First-principles data

With learned potential, on a structure that it relaxed and DFT didn't, we obtain for Ba₁₂Mg₂ZrAs₈Te₄ (1 0 0) [P2, No. 3] an oxygen adsorption energy predicted by a machine-learning interatomic potential on a structure optimised by the potential rather than by DFT of -0.01 eV, a sulfur adsorption energy predicted by a machine-learning interatomic potential on a structure optimised by the potential rather than by DFT of -1.40 eV and an E_ads(O) − E_ads(S) from an MLIP (MLIP-relaxed structure, no DFT relaxation) of 1.39 eV.

With learned potential, on a structure that it relaxed and DFT didn't, we obtain for Pt₃CuAg₂ (0001) [P3̄1m, No. 162] an oxygen adsorption energy predicted by a machine-learning interatomic potential on a structure optimised by the potential rather than by DFT of 1.78 eV, an OH adsorption energy from a machine learning potential (structure relaxed with that potential, not DFT) of 0.81 eV and an E_ads(O) − E_ads(OH) (ML potential energies and geometry, not DFT-relaxed) of 0.97 eV.

With learned potential, on a structure that it relaxed and DFT didn't, we obtain for Ga₂SbAs (0 1 0) [Pna2₁, No. 33] an oxygen adsorption energy predicted by a machine-learning interatomic potential on a structure optimised by the potential rather than by DFT of 0.89 eV, a sulfur adsorption energy predicted by a machine-learning interatomic potential on a structure optimised by the potential rather than by DFT of -0.30 eV and an E_ads(O) − E_ads(S) from an MLIP (MLIP-relaxed structure, no DFT relaxation) of 1.19 eV.

With learned potential, on a structure that it relaxed and DFT didn't, we obtain for V₄SiSb₂ (1 1 0) [I4/mcm, No. 140] (slab: large) an oxygen adsorption energy predicted by a machine-learning interatomic potential on a structure optimised by the potential rather than by DFT of -1.55 eV.

Calculations on LaPt₃P (2 0 1) [P4/nmm, No. 129] with learned potential, on a structure that it relaxed and DFT didn't yield an oxygen adsorption energy predicted by a machine-learning interatomic potential on a structure optimised by the potential rather than by DFT of 0.25 eV.